DFT results

crystal, case, method, remark, "VBM relative to wurtzite, aligned at the anions [eV]", "conduction band minimum relative to that of the wurtzite phase, anion-aligned [eV]"
"sphalerite-type GaN with Zn and W occupying 25% and 8.33% of the cation sublattice, respectively", "unstressed, disorder represented by a single Ga32Zn12W4N48 quasirandom cell", HSE06 on r2SCAN+rVV10 geometries, not checked against measurements, -0.49, 0.23